Calculated properties

With BEEF-vdW, we obtain for the (10-10) surface of Ca3Zn2Ga (P-3m1) (13.3 Å film) (remark: doubtful: it includes the strain energy of another functional's geometry) a specific surface energy of 0.8 J m⁻².
With HSE06, we obtain for the (100) facet of Ba2HfSe4 (barium hafnium selenide) (I4/mmm) (5.1 Å thick film) a specific surface energy of 0.3 J m⁻².